Calculated properties

| crystal | space group | theory | formation energy [eV per atom] |
|---|---|---|---|
| Ge9Sn2Si | Cm | DFT-LDA | 0.0 |